Crystal	Space group	Method	Result
La5IrAu2	No. 55	DFT (r2SCAN)	Vzz(Ir) -9.32 ×10²¹ V/m²; asymmetry parameter η of the Ir EFG tensor 0.17; modulus of the iridium nuclear quadrupole coupling e²Qq/h 184 MHz; highest Ir NQR frequency 92.4 MHz; Vzz(Au) -27.8 ×10²¹ V/m²; asymmetry parameter η of the Au EFG tensor 0.38
RbCr5O8	No. 12	DFT (r2SCAN)	Néel point 88 K; mean-field critical temperature 334 K; Weiss temperature -271 K
MgPd4Pt4	I4/mmm	DFT (r2SCAN)	Vzz(Pt) -2.24 ×10²¹ V/m²; asymmetry parameter η of the Pt EFG tensor 0.34
InCr3Se3	P63/m	DFT (r2SCAN)	mean-field critical temperature 838 K; Weiss temperature -1280 K